{"formula": "PdPt3Ag4", "sg": "No. 21", "xc": "EAM (force field)", "cell volume per atom [Å³ per atom]": 15.3}
{"formula": "Zr3SnH", "sg": "Pm-3m", "xc": "GGA-PBEsol", "remark": "without LO-TO splitting", "maximum zone-center phonon frequency (no LO-TO splitting) [cm⁻¹]": 951}
{"formula": "MgCd2Se3", "sg": "No. 36", "case": "(001) biaxial strain, ε = -2%", "xc": "GGA-PBEsol", "remark": "without LO-TO splitting", "maximum zone-center phonon frequency (no LO-TO splitting) [cm⁻¹]": 288}
{"formula": "Ba2ScRuO6", "sg": "Fm-3m", "xc": "r2SCAN meta-GGA", "remark": "not the ground state", "ΔEf [eV per atom]": -2.77}